First-principles data

| Formula | Space group | Method | net magnetization [μ_B/atom] |
|---|---|---|---|
| FeRh2Al3 | P-3m1, #164 | r2SCAN | 0.00 |
| La4Co5Ru | C2/m, #12 | r2SCAN | 0.00 |
| LaSbTe3 | P2/m, #10 | r2SCAN+rVV10 | 0.00 |
| La2MoO6 | R-3 | r2SCAN | 0.00 |
| Ga2SnVO4 | C2/m, #12 | r2SCAN+U+rVV10 | 0.00 |
| HfMo2Mn | P3m1 | r2SCAN | 0.00 |
| YScTe3 | Cmcm | r2SCAN+rVV10 | 0.00 |
| NaPd2Al | P4/mmm, #123 | r2SCAN | 0.00 |
| Sc2S3 | R-3 | r2SCAN | 0.00 |
| RbK2LiGe3Si | P2_12_12_1, #19 | r2SCAN | 0.00 |
| LaIBr2 | P2_1/m, #11 | r2SCAN+rVV10 | 0.00 |
| Bi2IrSe5 | C2/m, #12 | r2SCAN+rVV10 | 0.00 |